Computed values

DFT (r2SCAN) gives TiCa₂O₄ (Fddd) (at 300 kelvin) a κ_ph of 5.2 W/mK, a k_L (no isotope scattering) of 5.2 W/mK, a phonon thermal conductivity for a grain size of 100 nm of 4.0 W/mK, a phonon thermal diffusivity of 2.3 mm²/s, a constant-volume heat capacity of 2.25 MJ/(m³ K) and a heat-capacity-weighted relative anharmonic linewidth (% of phonon frequency) of 2.7.